Simulation summary

r2SCAN meta-GGA gives AgO₅TiV (space group P2₁/m, No. 11) a heat of formation of -2.35 eV/atom.
r2SCAN+U gives La₃Mg₄O₂₁Sb₅ (space group C2, No. 5) a shear modulus G of 93 GPa and a Young's modulus of elasticity of 233 GPa.
G0W0 from r2SCAN (with r2SCAN's spin-orbit coupling added) predicts that bismuth(III) oxide (space group Fd-3m, No. 227) has a theoretical minimum direct band gap (G0W0+SOC) of 3.93 eV and a lowest direct bandgap relative to the fundamental bandgap (one-shot GW with spin-orbit interaction) of 0.07 eV.
r2SCAN meta-GGA predicts that ZrCrGe (space group Pnma) has a crystallographic density Dx of 6.93 g/cc, an energy above the lowest-energy combination of other phases of 22 meV atom⁻¹, a cohesive energy of 4.93 eV/atom and an electronic density of states at the Fermi level N(EF) of 0.60 per eV per atom.